Calculated properties

formula, symmetry, system, method, remark, result
calcium zinc oxide (CaZnO2), P3m1, "neutral interstitial zinc (Zn(i)), vs. pure elements, 36 atoms/cell", PET-OMat-S (machine-learned potential), -, defect formation enthalpy ΔHf 0.9 eV
Na2CdSi, F-43m, "(110) surface, 12.3 Å film", DFT-LDA, doubtful, density of states N(E) averaged over approximately EF ± 0.2 eV 0.093 states/eV per atom
barium strontium titanium oxide (BaSrTi2O6), I4mm, "arsenic substituting for oxygen (As(O)) (5-fold site), with 16.7% arsenic", GGA-PBE, "doubtful: the moment doesn't fit the electron count, so bands are partly filled on this k-mesh", total spin moment per cell 0.895 μ_B; maximum spin magnetic moment on a single atom 0.355 μ_B
Co4AgPd3, R-3m, -, MACE-MPA-0 (machine-learned potential), -, volume per atom 14 Å3/atom